Computed values

Crystal, Symmetry, Case, Method, Dilute heat of solution of Pr [eV], Solution enthalpy ΔH_sol of Pr at the solid solubility limit [eV], Change in supercell volume due to one Pr atom [Å^3]
Hf4TaN4, "I4/m, tetragonal", dilute-limit Pr incorporation, DFT (r2SCAN), 1.61, 1.72, 9.5